First-principles data

formula, case, method, remark, result
amorphous form of InGaZnO4, "Ga atom (bonded to 4 O; 2.29 Å from the defect) at interstitial H (charge +1; as a hydroxyl; nearest metals Ga at 2.3 Å, Zn at 2.4 Å, Zn at 2.6 Å, In at 2.8 Å and In at 2.8 Å)", r²SCAN, "not checked against measurements; a learned potential made the glass; includes a lasting rearrangement of the glass; without the cell's charged background, about 0.2 eV higher per unit of positive charge; with the core hole its sign may differ", initial-state Ga 1s core-level binding energy shift relative to the Ga average in the defect-free film -0.17 eV; initial-state Ga 1s core-level binding energy shift relative to the same atom in the defect-free structure -0.08 eV
"methylated a-SiO2 representing SiOCH, with surface densities of 2.8 nm⁻² for Si-CH3 and 1.4 nm⁻² for OH", "reaction PH2(tBu) → C4H10P* + H* (by P-H scission, with the H going to the surface's O, opening one of the surface's Si-O bonds; PH2(tBu) = (tert-butyl)phosphine), slab cell with a surface area of 1.45 nm²", r²SCAN+rVV10, one patch of a glass that a learned potential made; the slab may have a lower form, dTS(H–O) of the bond formed in the reaction 1.08 Å; dTS(P–Si) of the bond formed in the reaction 2.51 Å; dTS(P–H) of the bond cleaved in the reaction 1.86 Å; dTS(O–Si) of the bond cleaved in the reaction 1.83 Å; lower bound on ν_imag of the transition state 104 cm^-1